Crystal & Symmetry & Method & Result \\
\hline
NaVBr3 & R32 & r²SCAN+rVV10 & net spin moment 0.00 μ_B/atom \\
As1 Lu2 O8 Ta1 & P2/c & r²SCAN & density ρ 8.69 g/cm^3; decomposition energy (negative if stable) 14 meV/atom; cohesive energy of the solid 6.51 eV/atom \\